monoclinic W2S2SeTe [#8], 2D sheet, 1-layer-thick film; r2SCAN; mh* (harmonic average over directions): 0.452 m_e